Calculated properties

Crystal, Theory, Remark, Bond dissociation energy at 0 K [eV]
vapor-phase elimination of atomic H from LaH₂(OH) to give LaH(OH), ωB97M-V//ωB97X-D3(BJ), not checked against measurements, 2.96